| Crystal | Symmetry | Case | Functional | Remark | Result | observed |
|---|---|---|---|---|---|---|
| ordered In0.5Ga0.5Se | #156 | - | r2SCAN+D3(BJ) | - | electron effective mass m* 0.11 m_e | - |
| ordered Hf0.5Zr0.5C | #166 | N_{C}, 1 in 14 | PBEsol | - | density of states within about 0.4 eV of the Fermi energy 0.147 states/eV per atom | - |
| carbon (C) | #166 | two-dimensional structure, 3 layers | rev-vdW-DF2 | - | cleavage energy E_cl 0.38 J/m² | - |
| Ga3AsSb2 | #156 | neutral As_{Sb} (site 1 of 2), under +3% of biaxial strain in the (0001) plane ({111} on the underlying cubic axes), 24-atom cell | LDA | doubtful | density of states within about 0.4 eV of the Fermi energy 0.063 states/eV per atom | - |
| rutile tin(IV) oxide(100) surface | #136 | 7.2 Å film | PBE | - | mean nearest-neighbour distance 2.042 Å; film thickness measured between the outermost atomic centers 6.958 Å; smallest interatomic separation 2.021 Å | - |
| GaCoFeMn | #216 | neutral Fe_{Co}, 32-atom cell | PBEsol | doubtful | mean radial shift ⟨Δr⟩ of the defect's first neighbours (negative if inward) 0.012 Å; largest host-atom relaxation distance 0.014 Å | - |
| fluorite-type strontium difluoride(110) surface | - | 14.3 Å film | HSE06 | - | calculated minimum direct band gap 7.124 eV | - |
| Sn3Li4GeN4O4 | #1 | - | MACE-MPA-0 (machine-learned potential) | - | bulk modulus 66 GPa | - |
| NiCoSi4(001) surface | #12 | 12.9 Å film | PBEsol | - | mean nearest-neighbour distance 2.282 Å; film thickness measured between the outermost atomic centers 11.87 Å; smallest interatomic separation 2.241 Å | - |
| AlInPSb(11-20) surface | #160 | 4.3 Å film | PBEsol+D3(BJ) | doubtful: it includes the strain energy of another functional's geometry | γ_surf 0.77 J/m² | - |
| alpha-gallium sesquioxide(0001) surface | - | 4.5 Å film | PBE0@PBE | - | CBM depth below vacuum 3.20 eV | Ga2O3 (β): electron affinity 4 eV (bulk) |
| ordered Sn0.5Ge0.5Se | #26 | two-dimensional structure, 4 layers | HSE06@PBE | doubtful: the step to a band edge, which was taken from another method's bands, may not hold here | CBM depth below vacuum 4.44 eV | - |